[TASK] C on Si's site near the interface of nitrided SiO2 on 4H-SiC(11-20), 2.3 Å into the 4H-SiC from interface 2, at a site bonded to 3 C + 1 N (remark: one site in one model; one charge is only metastable; the same calculation in HSE06 missed its lab check): transition level above valence band of 4H-SiC (+1/0) = -0.53 eV, transition level above valence band of 4H-SiC (-1/-2) = 3.03 eV